* LiLa2AuO2Te2 in P-4m2, S substituting for O (site 2 of 2), 1 in 8: N12 calculated largest gap near E_F 1.157 eV, calculated E_gap (HOMO-LUMO) 1.157 eV
* AgTlSnF6 in P312, neutral Li interstitial, 27-atom cell: DFT-HSE06 (remark: doubtful: a hybrid seldom loses a moment, so this one has probably kept a false state from its start) calculated largest gap near E_F 3.804 eV, calculated E_gap (HOMO-LUMO) 0.000 eV, net magnetic moment of the simulation cell (spin only) 0.000 μB, maximum local spin moment 0.000 μB
* Cu2ZnSiS2Te2 in C2: HSE12+SOC calculated largest gap near E_F 2.070 eV, calculated E_gap (HOMO-LUMO) 2.070 eV
* lithium niobate-type zinc metagermanate, Pt substituting for Ge, site fraction 1/8: DFT-PBEsol calculated largest gap near E_F 1.393 eV, calculated E_gap (HOMO-LUMO) 1.393 eV
* Mg3MoO6 in R-3, neutral H interstitial, supercell size: 40 atoms: DD-RSH-CAM (remark: doubtful) calculated largest gap near E_F 3.049 eV
* RbCaVCl6 in P312, neutral Rb interstitial, 27-atom cell: DFT-PBEsol (remark: doubtful) calculated largest gap near E_F 2.328 eV
* CdC2O4 in P21/c: TPSSh calculated largest gap near E_F 4.656 eV, calculated E_gap (HOMO-LUMO) 4.656 eV
* mullite-type Bi2Fe4O9, N substituting for O (site 3 of 4), site fraction 1/18: DFT-HSE06 (remark: not the ground state) calculated largest gap near E_F 1.222 eV, calculated E_gap (HOMO-LUMO) 1.222 eV, net magnetic moment of the simulation cell (spin only) 37 μB, maximum local spin moment 4.185 μB; vs observed: undoped Bi2Fe4O9 (Pbam): band gap 2.1 eV (approximate value)
* SrHN in Cmcm: PBEsol+D3(BJ) calculated largest gap near E_F 1.127 eV, calculated E_gap (HOMO-LUMO) 1.127 eV
* NaSnBr3, S substituting for Br (next to 3 Na and 3 Sn) in a sheet, 1 in 12: DFT-r2SCAN calculated largest gap near E_F 2.065 eV, calculated E_gap (HOMO-LUMO) 0.000 eV
* InPS2Se2 in P1, Y substituting for In, site fraction 1/6: DFT (LDA) calculated largest gap near E_F 1.721 eV, calculated E_gap (HOMO-LUMO) 1.721 eV
* Ag2HgGeSe2Te2 in C2: GW (G₀W₀@HSE06) calculated largest gap near E_F 0.433 eV, calculated E_gap (HOMO-LUMO) 0.433 eV